First-principles data

Q: What does HISS+SOC give for monoclinic Ag2 Au2 Cs1 P2 Rb1 (space group C2, no. 5) (remark: doubtful: it includes the strain energy of another functional's geometry)?
A: The energy of mixing from RbCsAu4P2 and RbCsAg4P2 in the I-4m2 structure is -5.171 meV/atom.